| Crystal | Symmetry | Theory | Remark | Result |
|---|---|---|---|---|
| Cd1 Hg1 S1 Se1 | #186 | N12-SX | - | theoretical energy gap 0.77 eV |
| C1 N4 Ti2 V3 | #187 | r2SCAN meta-GGA | - | S-wave velocity of the polycrystalline material 5.520 km s⁻¹; Debye temperature from elastic constants 873.1 K |
| Al1 La1 O8 Ta2 | #65 | MS1 | - | cell volume per atom 12.5 Å³ per atom |
| BaAg2SiTeS2Se | Cm | r²SCAN+D3(BJ) | doubtful: it includes the strain energy of another functional's geometry | heat of formation -0.92 eV per atom |